According to rigid-ion Morse (force field), Mg2ZnO3 [P-3m1] (-0.8% uniaxial deformation along [0001]) has a strain energy per atom of 0.514 meV atom⁻¹ and an applied uniaxial stress (σ > 0 for tension) of -2.190 GPa.
According to PET-OMAD-S (machine-learned potential), Si2GeO6 [C222] has a cell volume per atom of 14.7 Å^3/atom.